P-4m2 Si3Ge with 3.8×10²⁰ Tl atoms/cm³ occupying 1.04% of the Si positions (long-range-ordered alloy, q = 0 dopant with periodic images, nearest neighbors 2 Si and 2 Ge, r2SCAN lattice of the undoped host, site point group mm2, no SOC) was studied in TASK on r²SCAN geometries (remark: the same calculation in HSE06 missed its lab check; another form is close in energy, and other methods may prefer it; the mass is rough, as the band is strongly mixed), where its m*_opt (holes) equals 0.334 m0 and its intraband plasma frequency equals 1.25 eV.

GaP (F-43m) with Ge on 6.25% of the P sites (1.5×10²¹ cm⁻³) (periodic array of neutral dopants, at the undoped r2SCAN lattice, no spin-orbit coupling) was studied in DFT-r2SCAN (remark: the same calculation in HSE06 missed its lab check; the mass is rough, as the band is strongly mixed), where its m*_opt (holes) equals 0.471 m0 and its intraband plasma frequency equals 2.13 eV.